Computed values

[r²SCAN] cubic IrInP6 in Pn-3, #201, (111) surface plane: surface energy = 0.8 J/m2
[r²SCAN] MgAl2SnN4 in Pmn21, (001) surface (remark: may be polar): surface energy = 2.2 J/m2
[r2SCAN+rVV10] tetragonal Cu2MgSiTe4 in I-42m, #121, (001) surface plane: surface energy = 0.5 J/m2
[r²SCAN] trigonal Ni6As5Te3 in P-3m1, #164, (0001) surface plane, NSP calculation: surface energy = 0.1 J/m2